First-principles data

Within PBE, the (001) surface of baddeleyite (ZrO₂) (10.6 Å film) is found to have a conduction band minimum below the vacuum level of 3.18 eV. Experimentally, ZrO2 (phase not stated) has an electron affinity of 2.07 eV.